First-principles data

Formula, Functional, Remark, Result
Ni(001) deposited on KBr(110) (rock salt structure), r2SCAN+rVV10 with HSE06 band edges, -, n-SBH 1.84 eV
"Ti5Si3 in contact with Si(001), with segregated La", r2SCAN with HSE06 band edges, this method failed its lab check, n-SBH 0.23 eV; p-SBH 0.89 eV
orthorhombic Hf3AlN(010) on tetragonal Ca4As2O(001), r2SCAN+rVV10 with HSE06 band edges, this method failed a lab check: a barrier's change between two metals on one substrate, n-SBH 0.06 eV; p-SBH 1.80 eV
Pd(111) deposited on BaO-ended BaSnO3(001) (cubic perovskite structure), r2SCAN+rVV10 with HSE06 band edges, -, n-SBH 0.47 eV
CaBi2 in contact with Ge(110), r2SCAN with HSE06 band edges, this method failed its lab check, n-SBH 0.70 eV; p-SBH -0.05 eV
orthorhombic ZrSi(010) on rhombohedral KSmS2(10-14), r2SCAN+rVV10 with HSE06 band edges, this method failed a lab check: a barrier's change between two metals on one substrate; 4f levels left out, n-SBH 1.05 eV; p-SBH 2.04 eV
CaSi on AlGaAs2(001), r2SCAN with HSE06 band edges, this method failed a lab check: a barrier's change between two contacts on one III–V crystal; this method failed a lab check: a barrier's change between two nitrides or other such compounds on Si or Ge, n-SBH 0.78 eV; p-SBH 0.96 eV
Mo2B in contact with AlSb(001), r2SCAN with HSE06 band edges, this method failed its lab check, n-SBH 0.78 eV; p-SBH 0.79 eV
"ZrSi2 in contact with Si(110), with segregated Mg", r2SCAN with HSE06 band edges, this method failed its lab check, n-SBH 0.40 eV; p-SBH 0.72 eV
IrGa on 6H-SiC(000-1), r2SCAN with HSE06 band edges, this method failed its lab check, n-SBH 1.33 eV; p-SBH 1.58 eV
InGaAs2–a-Y2O3 interface, r2SCAN with hybrid band edges, a learned potential made the glass; this method failed its lab check, conduction band discontinuity (Y2O3 relative to InGaAs2) 2.441 eV; valence band discontinuity (barrier for holes) 2.502 eV
I4/mcm W2B(101) on Cmc21 Si2N2O(100), r2SCAN+rVV10 with HSE06 band edges, this method failed a lab check: a barrier's change between two metals on one substrate, n-SBH 3.95 eV; p-SBH 2.71 eV